Calculated properties

crystal, system, method, remark, result
amorphous In-Ga-Zn oxide (In:Ga:Zn = 1:1:2), "Zn atom (bonded to 4 O; 3.67 Å from the defect) at an O vacancy holding one H (charge -1; as H on metal; the missing O was bonded to 1 Ga and 2 Zn; nearest metals Ga at 1.8 Å, Zn at 2.0 Å, Zn at 2.6 Å, Zn at 3.2 Å and Zn at 3.7 Å)", HSE06 on r²SCAN geometries, "such values missed their lab check; a learned potential made the glass; it may ionize in a larger cell; metals trap two of the electrons, and in HSE06 such forms are almost never as stable as charge +1; includes a lasting rearrangement of the glass", C_Q (e²qQ/h) of ⁶⁷Zn 27.5 MHz
low-density amorphous structure of InGaZnO₄ at 5.53 grams per cubic centimetre, "Zn atom (bonded to 4 O; 3.55 Å from the defect) at interstitial H (charge +1; as a hydroxyl; nearest metals In at 2.6 Å, In at 2.7 Å, Zn at 2.8 Å, Zn at 3.0 Å and In at 3.1 Å)", DFT-r2SCAN, such values missed their lab check; a learned potential made the glass, C_Q (e²qQ/h) of ⁶⁷Zn -19.5 MHz; electric field gradient asymmetry parameter 0.57